* elementary step SiHCl3* → SiCl3* + H* on the Si termination of tetragonal MoSi2(112) at 16.9 nm⁻² F precoverage, slab area 1.24 × 10⁻¹⁴ cm² per cell: r2SCAN+rVV10//rev-vdW-DF2 (remark: the same calculation in rev-vdW-DF2 missed its lab check on clean surfaces' barriers; the surface itself rearranges; the layer rearranges into a higher form than its reference, and a lower one may exist; may include a further rebuilding of the surface; further bonds break past the saddle) activation barrier from the adsorbed reactant 3.71 eV, reverse activation barrier from the separately adsorbed products 2.62 eV, energy of the transition state relative to the gas-phase reactant 3.29 eV, energy of the transition state less that on the clean surface, both relative to the gas 3.11 eV
* the reaction SiClN(CH3)2* → SiN(CH3)2* + Cl* on Si/Ti-terminated Ti5Si3(0001): optB88-vdW//rev-vdW-DF2 (remark: the same calculation in rev-vdW-DF2 missed its lab check; the program warned about an electronic state) activation barrier from the adsorbed reactant 1.18 eV